Simulation summary

Calculations on CsVCl3 (cesium trichlorovanadate(II)) in P63/mmc with a test of r2SCAN+U+rVV10's magnetic order (no splitting calculated) yield a HSE06-calculated average altermagnetic (AM) splitting of opposite-spin bands of 0.000 eV.
Calculations on Co2O(PO4) in P4122 with a study of an altermagnet's splitting in HSE06 (with r2SCAN's k-mesh correction) (remark: from a coarse k-mesh) yield a HSE06-calculated average altermagnetic (AM) splitting of opposite-spin bands of 0.087 eV.
With a test of r2SCAN+rVV10's magnetic order (no splitting calculated), we obtain for Cs2CoPd2Se4 in Fmmm a HSE06-calculated average altermagnetic (AM) splitting of opposite-spin bands of 0.000 eV.
With a test of r2SCAN+U+rVV10's magnetic order (no splitting calculated), we obtain for TiCl2F in I41md a HSE06-calculated average altermagnetic (AM) splitting of opposite-spin bands of 0.000 eV.
With a study of an altermagnet's splitting in HSE06 (with r2SCAN+U's k-mesh correction), we obtain for NiSeO4 (nickel(II) selenate) in Cmcm a HSE06-calculated average altermagnetic (AM) splitting of opposite-spin bands of 0.022 eV.
Calculations on LiCoF4 in P21/c with a test of r2SCAN+U's magnetic order (no splitting calculated) yield a HSE06-calculated average altermagnetic (AM) splitting of opposite-spin bands of 0.000 eV.
Calculations on LiCuMnS2 in I212121 with a study of an altermagnet's splitting in HSE06 (with r2SCAN's k-mesh correction) (remark: from a coarse k-mesh) yield a HSE06-calculated average altermagnetic (AM) splitting of opposite-spin bands of 0.049 eV.
With a test of r2SCAN+rVV10's magnetic order (no splitting calculated), we obtain for MnNb2S4 in Cc a HSE06-calculated average altermagnetic (AM) splitting of opposite-spin bands of 0.000 eV.
With a study of an altermagnet's splitting in HSE06 (with r2SCAN+rVV10's k-mesh correction), we obtain for MnSO4 in Cmcm a HSE06-calculated average altermagnetic (AM) splitting of opposite-spin bands of 0.010 eV.
With a study of an altermagnet's splitting in HSE06 (with PBE+U's k-mesh correction), we obtain for BeMnO2 in I-42d a HSE06-calculated average altermagnetic (AM) splitting of opposite-spin bands of 0.013 eV.
With a study of an altermagnet's splitting in HSE06 (with r2SCAN+U+rVV10's k-mesh correction), we obtain for CoIBr in Cc a HSE06-calculated average altermagnetic (AM) splitting of opposite-spin bands of 0.069 eV.
With a study of an altermagnet's splitting in HSE06 (with r2SCAN+U's k-mesh correction), we obtain for SnMoF5 in C2/c a HSE06-calculated average altermagnetic (AM) splitting of opposite-spin bands of 0.028 eV.
Calculations on VP2O7 in P21 with a test of r2SCAN+rVV10's magnetic order (no splitting calculated) yield a HSE06-calculated average altermagnetic (AM) splitting of opposite-spin bands of 0.000 eV.
Calculations on TlMnCl3 (thallium manganese trichloride) in Imma with a study of an altermagnet's splitting in HSE06 (with r2SCAN+U+rVV10's k-mesh correction) (remark: from a coarse k-mesh) yield a HSE06-calculated average altermagnetic (AM) splitting of opposite-spin bands of 0.028 eV.
Calculations on TlCrBr3 in C2/c with a study of an altermagnet's splitting in HSE06 (with r2SCAN+rVV10's k-mesh correction) yield a HSE06-calculated average altermagnetic (AM) splitting of opposite-spin bands of 0.074 eV.
With a study of an altermagnet's splitting in HSE06 (with r2SCAN's k-mesh correction), we obtain for Li2CoOS in Pmma (remark: from a coarse k-mesh) a HSE06-calculated average altermagnetic (AM) splitting of opposite-spin bands of 0.104 eV.
Calculations on NaAgOs2O6 in P2/c with a study of an altermagnet's splitting in HSE06 (with r2SCAN's k-mesh correction) yield a HSE06-calculated average altermagnetic (AM) splitting of opposite-spin bands of 0.041 eV.
Calculations on BaVRuH6 in Fdd2 with a test of r2SCAN's magnetic order (no splitting calculated) yield a HSE06-calculated average altermagnetic (AM) splitting of opposite-spin bands of 0.000 eV.
With a study of an altermagnet's splitting in HSE06 (with r2SCAN+U's k-mesh correction), we obtain for CsMnVF6 in Imma a HSE06-calculated average altermagnetic (AM) splitting of opposite-spin bands of 0.062 eV.
With a study of an altermagnet's splitting in HSE06 (with r2SCAN's k-mesh correction), we obtain for NaMnO2 in I41/amd (remark: from a coarse k-mesh) a HSE06-calculated average altermagnetic (AM) splitting of opposite-spin bands of 0.083 eV.
Calculations on NiMn2(BO3)2 in Pnn2 with a test of r2SCAN+U's magnetic order (no splitting calculated) yield a HSE06-calculated average altermagnetic (AM) splitting of opposite-spin bands of 0.000 eV.
Calculations on VPO4·H2O in C2/c with a test of r2SCAN+rVV10's magnetic order (no splitting calculated) yield a HSE06-calculated average altermagnetic (AM) splitting of opposite-spin bands of 0.000 eV.
Calculations on MnS (manganous sulfide) in P63/mmc with a study of an altermagnet's splitting in HSE06 (with r2SCAN's k-mesh correction) (remark: from a coarse k-mesh) yield a HSE06-calculated average altermagnetic (AM) splitting of opposite-spin bands of 0.236 eV.
With a study of an altermagnet's splitting in HSE06 (with r2SCAN's k-mesh correction), we obtain for CoF3 (cobaltic fluoride) in C2/c (remark: from a coarse k-mesh) a HSE06-calculated average altermagnetic (AM) splitting of opposite-spin bands of 0.056 eV.